Simulation summary

With r2SCAN, we obtain for Tl3BO3 (P63/m) an energy of formation of -1.5 eV per atom.
Calculations on Gd₂Mn₂Si₅Ge (Amm2, No. 38) with PBEsol yield an energy of formation of -0.6 eV per atom.
With PET-OMAD-S (machine-learned potential), we obtain for LaTiP₂ (R3̄m, No. 166) an energy of formation of -1.3 eV per atom.
With BEEF-vdW, we obtain for ZrZnGa (C2/m, No. 12) an energy of formation of -0.4 eV per atom.
With HSE06, we obtain for ZnPtAl5 (P4/mmm) (remark: doubtful: it includes the strain energy of another functional's geometry) an energy of formation of -0.3 eV per atom.
With optB86b-vdW, we obtain for Ti₂Te (P6₃/mmc, No. 194) (remark: doubtful: it includes the strain energy of another functional's geometry) an energy of formation of -0.3 eV per atom.
Calculations on Cu₂GaBiO₆ (R3, No. 146) with r2SCAN yield an energy of formation of -1.0 eV per atom.
With SevenNet-l3i5 (machine-learned potential), we obtain for VAg₃ (Pm3̄m, No. 221) an energy of formation of 0.3 eV per atom.
With r2SCAN, we obtain for NaGaVO4 (I-4) an energy of formation of -2.2 eV per atom.
Calculations on Hf₄C₃N (Pm3̄m, No. 221) with BEEF-vdW yield an energy of formation of -1.2 eV per atom.
Calculations on In₂Al₂N₃As (Pmm2, No. 25) with r2SCAN yield an energy of formation of -0.5 eV per atom.
Calculations on Y₂Ga₂AlBAs₆ (C2, No. 5) with LDA yield an energy of formation of -0.3 eV per atom.
Calculations on TlCdInI5Br (P1) with HSE06 yield an energy of formation of -0.8 eV per atom.
With r2SCAN+rVV10, we obtain for WRhPtNi (I4̄m2, No. 119) an energy of formation of -0.3 eV per atom.
With HSE06, we obtain for TaIr2In (Fm-3m) an energy of formation of -0.3 eV per atom.
Calculations on Ir₂CuAl (P4/mmm, No. 123) with LAK yield an energy of formation of -0.5 eV per atom.
Calculations on Mo4Cu (I4/m) with r2SCAN+SOC yield an energy of formation of 0.2 eV per atom.
With r2SCAN, we obtain for Al₇P₂N₃Sb₂ (R3m, No. 160) an energy of formation of -0.5 eV per atom.
With r2SCAN+SOC, we obtain for AuCu₄In (F4̄3m, No. 216) (remark: doubtful: it includes the strain energy of another functional's geometry) an energy of formation of 0.0 eV per atom.
With PBEsol, we obtain for Na₆In₂As₃P (Cm, No. 8) an energy of formation of -0.4 eV per atom.
Calculations on BaCu₃In (I4mm, No. 107) with r2SCAN yield an energy of formation of 0.0 eV per atom.
With HSE06, we obtain for InPO₂ (R3̄m, No. 166) an energy of formation of -0.8 eV per atom.
With HSE06, we obtain for WMo₂AlN₄ (P3m1, No. 156) (remark: doubtful: it includes the strain energy of another functional's geometry) an energy of formation of -0.3 eV per atom.
Calculations on CdSc₃O (Pm3̄m, No. 221) with BLYP yield an energy of formation of -1.4 eV per atom.